S-substituted amorphous Al2O3 (9.9 O/nm² replaced, initially bare surface), surface area of 1.11 nm² per cell by r2SCAN+rVV10 (remark: a rebuilt layer, which a real surface needn't reach; from a provisional projection; one patch of a glass that a learned potential made; the slab may be too thin) => mean ICOHP of the intact back bonds to O before the modification (surface Al bonded to 1 S of the added atoms) -5.69 eV, mean ICOHP of the intact back bonds to O after the modification (surface Al bonded to 1 S of the added atoms) -5.23 eV
hydroxylated bixbyite Y2O3(111) [3.1 bridging OH nm⁻², 0.5 OH nm⁻² → Br], surface area of 1.94 nm² per cell by r2SCAN+rVV10 (remark: from a provisional projection) => mean ICOHP of the intact back bonds to O before the modification (surface Y bonded to 1 Br of the added atoms) -3.66 eV, mean ICOHP of the intact back bonds to O after the modification (surface Y bonded to 1 Br of the added atoms) -3.74 eV
initially bare anatase TiO2(001), after replacing 5.5 O per nm² by S, 1.28 nm² cell by r2SCAN+rVV10 (remark: from a provisional projection; the starting surface has a lower form) => mean ICOHP of the intact back bonds to O before the modification (surface Ti bonded to 2 S of the added atoms) -4.18 eV, mean ICOHP of the intact back bonds to O after the modification (surface Ti bonded to 2 S of the added atoms) -4.11 eV
SrO-terminated tetragonal SrTiO3(001), hydroxylated and reconstructed, with bridging OH (two Sr each) and lattice OH, and Br in place of 6.6 OH per nm², surface area of 1.21 nm² per cell by r2SCAN+rVV10 (remark: a rebuilt layer, which a real surface needn't reach; from a provisional projection) => mean ICOHP of the intact back bonds to O before the modification (lifted surface Sr bonded to 4 Br of the added atoms) -0.90 eV, mean ICOHP of the intact back bonds to O after the modification (lifted surface Sr bonded to 4 Br of the added atoms) -0.82 eV
surface obtained from hydroxylated MgO(111) (13.1 bridging OH per nm²) by 9.8 OH-to-F substitutions per nm², surface area of 0.92 nm² per cell by r2SCAN+rVV10 (remark: from a provisional projection) => mean ICOHP of the intact back bonds to O before the modification (surface Mg bonded to 2 F of the added atoms) -1.39 eV, mean ICOHP of the intact back bonds to O after the modification (surface Mg bonded to 2 F of the added atoms) -1.38 eV